First-principles data

Zr2Pd4ZnAl in No. 164 by PET-OMat-S (machine-learned potential) (remark: without LO-TO splitting) => highest-frequency Γ mode without LO–TO splitting 304 1/cm